RbGe2 [P63/mmc] / r2SCAN meta-GGA / calculated VBM–CBM gap: 0.00 eV